DFT results

TaNi6Cd in P4/mmm | PET-OMat-S (machine-learned potential) | polycrystalline shear modulus in the Voigt-Reuss-Hill approximation 77.90 GPa | isotropic Young's modulus in the Voigt–Reuss–Hill (VRH) scheme 203.4 GPa | stiffness matrix element C11 247.2 GPa | stiffness matrix element C12 144.8 GPa | stiffness matrix element C13 137.2 GPa | stiffness matrix element C33 237.6 GPa
CsCl-type RhIn in Pm-3m, -0.5% biaxial strain in the (110) plane | HSE06 | calculated band-gap energy 0.00 eV
Pd3IrGe4 in C2/m, keeping the Co3IrGe4 lattice | AM05 | electronic density of states near the Fermi level (within about 0.2 eV) 0.320 states/eV per atom
TiCo5 in Cm | MACE-MPA-0 (machine-learned potential) | atomic volume 11.6 Å^3/atom
TiRuNiSi3 in R3m | PET-OMat-S (machine-learned potential) | atomic volume 14.9 Å^3/atom
sodium hydroselenide in P21/m | HSE06 | atomic volume 19.7 Å^3/atom
Ti3Ru in Fm-3m | MN15-L (remark: doubtful) | calculated band-gap energy 0.00 eV
CaAu3Ga in I4mm | PBEsol | electronic density of states near the Fermi level (within about 0.2 eV) 0.377 states/eV per atom
TaMoB in Cmcm | BLYP | calculated band-gap energy 0.00 eV
CaGe2S3 in P-3m1 | HSE06 | bulk elastic modulus 66 GPa
carbon disulphide in Cmce, (001) plane strained biaxially by -2.4% | HSE06+D3 | onset energy of strong light absorption (abs. coeff. 10/μm) 4.337 eV | reflectance at 589 nm 11.49 % | index of refraction at 589 nm 2.026 | extinction coefficient k at 589 nm 0.000 | index of refraction at 193 nm 0.068 | extinction coefficient k at 193 nm 0.597
CdCl2-type cobalt dichloride | r2SCAN+rVV10 | polycrystalline shear modulus in the Voigt-Reuss-Hill approximation 14.32 GPa | isotropic Young's modulus in the Voigt–Reuss–Hill (VRH) scheme 37.07 GPa | stiffness matrix element C11 83.89 GPa | stiffness matrix element C12 31.86 GPa | stiffness matrix element C13 11.42 GPa | stiffness matrix element C33 32.00 GPa
KDyTe2 in R-3m | r2SCAN | electronic density of states near the Fermi level (within about 0.2 eV) 1.178 states/eV per atom | average Fermi velocity 0.821 10⁵ m/s | spin polarization P close to the Fermi level -86.58 % | largest atomic spin magnetic moment 4.788 μB
GeBiSbTe4, ultrathin sheet | GW (G0W0 from r2SCAN) | calculated band-gap energy 0.83 eV
Sc4Ag4Te7Se in R3m, keeping the Sc4In4Te7Se lattice | r2SCANh | calculated band-gap energy 1.04 eV
Sc2MnTeO8 in Cmmm, alternating spin-up and spin-down (110) planes | PBEsol | largest atomic spin magnetic moment 2.721 μB | 50th-percentile optical transition energy 5.495 eV | energy referenced to the solution from a ferromagnetic initial guess -6.87 meV per Mn atom